Simulation summary

Crystal; Symmetry; Theory; Magnetic moment per atom [μB per atom]
HgGa2Se2; P63/mmc; HSE06+D3; 0.00
tetragonal W2TiO; P4/nmm; r²SCAN+rVV10; 0.00
rhombohedral SnAlGaNaAs3; R3m; r2SCAN; 0.00
orthorhombic TaSc3B6; Amm2; r2SCAN; 0.00